DFT results

Calculations on the first transition state in the aqueous cleavage of the Al-F bond of AlF2(H2O)3-F by F⁻ (3 further explicit waters, etchant at 1 mol/L, a path on which the metal first binds the new group; at this point: Al-F forms) with ωB97M-V/SMD//B3LYP-D4 yield a Wiberg bond order (WBO) of the aluminum–fluorine bond to the leaving group of 0.51, an IAO partial charge of the central Al of 1.55 e, a charge of the departing F atom in the intrinsic atomic orbital basis of -0.69 e and an Al-F Wiberg bond order (forming bond) of 0.11.